Computed values

When Ni9As in P-1 is calculated with DFT (PBE), the modulus of elasticity in shear is 66 GPa and the E-modulus is 176 GPa.

We ran DFT-LDA on MgBe4TeSe4 in P21 (compare: mixture) and found that its LDA equilibrium volume is 18.94 Å3/atom and its LDA formation energy is -0.782 eV per atom.

We ran r2SCAN meta-GGA on Sc2HfTe3 in R-3 and found that its heat of formation is -1.06 eV per atom.

When RbAuF6 in R-3 is calculated with HSE06 hybrid DFT, the calculated band-gap energy is 4.50 eV.

When Na3PaF8 in I4/mmm is calculated with r2SCAN meta-GGA, the D_calc is 4.72 g/cm³, the E_compound − E_competing phases is -46 meV atom⁻¹ and the energy of cohesion is 5.00 eV per atom.

When Be3CO2N2 in P-4m2 is calculated with DFT (PBE), the bulk modulus B is 259 GPa.

We ran r2SCAN meta-GGA on LiNiGaF6 in P42nm and found that its heat of formation is -2.77 eV per atom.

When Ba2ThO4 in Pbam is calculated with r²SCAN+rVV10, the volume is 19.1 Å3/atom.